r2SCAN predicts that trigonal Ni3Zn2Si4 (space group P-3m1, #164) has a magnetic moment per atom of 0.00 μB per atom.

r2SCAN gives orthorhombic Nb5N7 (space group Immm, #71) a magnetic moment per atom of 0.00 μB per atom.

r2SCAN+rVV10 gives cubic LaZrN2 (space group Fd-3m, #227) a magnetic moment per atom of 0.00 μB per atom.

r2SCAN predicts that rhombohedral LiPd2H (space group R-3m, #166) has a magnetic moment per atom of 0.00 μB per atom.